Computed values

RPBE + Boltzmann transport predicts that beta-ZrSi (Cmcm) (remark: the same calculation in r2SCAN missed its lab check) has a phonon-limited resistivity at 373 K (along a) of 20.1 μΩ cm, a phonon-limited resistivity at 373 K (along b) of 19.4 μΩ cm, a phonon-limited resistivity at 373 K (along c) of 15.2 μΩ cm and a phonon-limited resistivity at 373 K (averaged over directions) of 18.0 μΩ cm.